DD-PBE0 on HSE06 geometries predicts that gallium-site aluminum paired with a gallium vacancy in wurtzite gallium nitride (P6_3mc) (charge -1, spin 1, about C1 symmetry, nucleus: Ga with 4 N at 1.92 to 1.96 Å, 1.92 Å from the atom with the most spin, the highest in isotropic coupling's size of 3 such) has a CQ(⁶⁹Ga) of 11.4 MHz and an atomic spin population (Voronoi partitioning) of -0.004 electrons. hybrid DFT (HSE06) gives oxygen-site nitrogen in beta-gallium oxide (charge +2, spin 1/2, on the O site with 3 Ga at a mean 1.91 Å, about C1 symmetry, nucleus: Ga with 5 O at 1.92 to 2.09 Å and 1 N at 2.10 Å, 2.1 Å from the atom with the most spin) a CQ(⁶⁹Ga) of -6.91 MHz, a η_EFG of 0.58, an atomic spin population (Voronoi partitioning) of -0.001 electrons, a PAW-sphere s spin population of the atom of -0.003 electrons, a site-projected net spin of p character (PAW sphere) of -0.003 electrons and a Nd↑ − Nd↓ in the atom's PAW sphere of 0.003 electrons. hybrid DFT (HSE06) predicts that an interstitial hydrogen atom paired with interstitial oxygen in IGZO (P2/m) (Ga and Zn ordered in rows, charge 0, spin 1/2, about C1 symmetry, nucleus: Ga with 4 O at 1.82 to 1.86 Å, 1.82 Å from the atom with the most spin) (remark: this charge is never the stable one) has a CQ(⁶⁹Ga) of -14.9 MHz, a η_EFG of 0.70, an atomic spin population (Voronoi partitioning) of -0.006 electrons, a PAW-sphere s spin population of the atom of -0.004 electrons, a site-projected net spin of p character (PAW sphere) of -0.005 electrons and a Nd↑ − Nd↓ in the atom's PAW sphere of 0.005 electrons.